First-principles data

crystal  case  functional  remark  average Born effective charge of Sb along the a axis [e]  average Born effective charge of Sb along the b axis [e]  average Born effective charge of Sb along the c axis [e]  average Born effective charge of Zn along the a axis [e]  average Born effective charge of Zn along the b axis [e]  average Born effective charge of Zn along the c axis [e]
rutile cell of 12 TiO2 formula units in which 4 Zn and 8 Sb occupy Ti sites  minimum-energy configuration among those sampled, fully optimized, P42/mnm symmetry, axes as in undistorted rutile, ordered a ≤ b  PBEsol on r2SCAN+rVV10 geometries  not checked against measurements  4.81  4.81  5.16  2.39  2.39  2.65